First-principles data

rutile germanium oxide, (H_i + As_Ge) complex, charge 0, C1 symmetry, local vibrational mode: the highest of 2, mainly a stretch of O-H
functional: PBEsol at r²SCAN's lattice
harmonic wavenumber: 3102 cm-1